Computed values

Formula; Symmetry; Functional; Remark; Result
CoPt₂Al; P4/mmm; DFT (PBEsol); -; "length of lattice vector a 3.851 Å; unit-cell edge length c 3.632 Å"
Sr2CoReO6; P21/c; DFT (r2SCAN); not the ground state; "length of lattice vector a 5.610 Å; b 5.557 Å; unit-cell edge length c 9.619 Å"